Formula; Space group; Theory; Electronic DOS in a window of about ±0.2 eV centered on the Fermi energy [states/eV per atom]; Spin polarization near E_F [%]; Maximum local spin moment [μB]
TmSc2O4I; P4/mmm; r2SCAN meta-GGA; 0.629; -100; 1.916